DFT results

In5P3As2 (No. 119)
functional: GGA-PBEsol
second-order elastic constant C33: 87.69 GPa
second-order elastic constant C44: 39.24 GPa
Poisson's ratio (Voigt–Reuss–Hill average): 0.293
empirically predicted hardness H_V: 4.501 GPa
isotropic aggregate V_P: 4.457 km/s
polycrystalline transverse sound velocity: 2.413 km/s